First-principles data

[r2SCAN+U] Mg2NiIrO6 in P21/c: single-crystal elastic constant C44 = 72.8 GPa, single-crystal elastic constant C55 = 79.5 GPa, single-crystal elastic constant C66 = 77.0 GPa, single-crystal elastic constant C15 = 2.2 GPa, single-crystal elastic constant C25 = 3.4 GPa, single-crystal elastic constant C35 = 0.6 GPa
[r2SCAN+rVV10] C16H20N2O8 in P-1: number of 2p electrons per carbon atom in filled states = 2.6, barycentre of the filled part of the C 2p band referenced to the valence band edge E_v = -5.70 eV, number of 1s electrons per hydrogen atom in filled states = 0.5, barycentre of the filled part of the H 1s band referenced to the valence band edge E_v = -6.73 eV, number of 2p electrons per oxygen atom in filled states = 4.6, barycentre of the filled part of the O 2p band referenced to the valence band edge E_v = -5.34 eV
[r2SCAN meta-GGA] YRh2Al9 in I41/amd: mean Bader effective charge Q_B of Y = 1.60 e, mean Bader effective charge Q_B of Rh = -4.56 e, mean Bader effective charge Q_B of Al = 0.83 e
[r2SCAN meta-GGA] Na15Pb4 in I-43d: reflectivity at 450 nm = 47 %, reflectivity at 550 nm = 55 %, reflectivity at 633 nm = 55 %, reflectivity at 650 nm = 55 %
[r2SCAN meta-GGA] CaAu7Zn5 in Imm2: bulk modulus B = 112 GPa
[r2SCAN meta-GGA] Ca2Ag4GaAl3 in P-4m2: Ca-site V_zz = 1.05 ×10²¹ V/m², η_Q(Ca) = 0.28, absolute value of the nuclear quadrupole coupling constant of calcium = 1.04 MHz, highest ν_NQR(Ca) = 0.220 MHz, Ga-site V_zz = -2.03 ×10²¹ V/m², η_Q(Ga) = 0.00
[r2SCAN meta-GGA] Ti2AuIn in P4/mmm: number of 3d electrons per titanium atom in filled states = 2.9, occupied Ti 3d band center relative to the Fermi level = -1.50 eV, number of 5d electrons per gold atom in filled states = 9.5, occupied Au 5d band center relative to the Fermi level = -5.17 eV, number of 5s electrons per indium atom in filled states = 1.3, occupied In 5s band center relative to the Fermi level = -6.30 eV
[r2SCAN meta-GGA] YMgPt4 in F-43m: Pt–Pt nearest-neighbor distance = 2.65 angstrom, distance between the nearest magnesium and platinum atoms = 3.13 angstrom, distance between the nearest yttrium and platinum atoms = 3.13 angstrom
[r2SCAN meta-GGA] Y2Zn5Ge in Cmcm: distance between the nearest zinc and germanium atoms = 2.46 angstrom, Zn–Zn nearest-neighbor distance = 2.47 angstrom, distance between the nearest yttrium and zinc atoms = 3.01 angstrom
[r2SCAN meta-GGA] Ru2ZrSn in P4/mmm: reflectivity at 450 nm = 48 %, reflectivity at 550 nm = 48 %, reflectivity at 633 nm = 48 %, reflectivity at 650 nm = 48 %
[r2SCAN meta-GGA] W2Co in I4/mcm: absorptive part of the interband relative permittivity at 0.5 eV = 59, absorptive part of the interband relative permittivity at 0.75 eV = 45, absorptive part of the interband relative permittivity at 1 eV = 37, absorptive part of the interband relative permittivity at 1.25 eV = 30, absorptive part of the interband relative permittivity at 1.5 eV = 31, absorptive part of the interband relative permittivity at 2 eV = 32
[r2SCAN meta-GGA] ZnIn14Ga in Cmmm: volume-normalized absorption cross section of a small nanosphere in water (400–700 nm) = 3.3 μm²/μm³, volume-normalized absorption cross section of a small nanosphere in water (700–1350 nm) = 1.0 μm²/μm³
[r2SCAN+U] K2CeInBr8 in P2/m: V/N = 37 A^3/atom
[r2SCAN meta-GGA] AgRuF5 in C2/c: density of states effective mass for electrons = 25 mₑ, effective density of states in the conduction band at 300 K = 3.1e+21 cm^-3, CB1–CB2 separation within the CBM spin channel = 0.26 eV, valence-band hole effective mass = 9.4 mₑ, hole density-of-states effective mass = 16 mₑ, effective density of states for holes at T = 300 K = 1.7e+21 cm^-3
[r2SCAN+rVV10] FrCuUSe3 in Cmcm: E_f = -1.3 eV atom⁻¹
[r2SCAN+rVV10] TlAg2ICl6 in P1: E_f = -0.7 eV atom⁻¹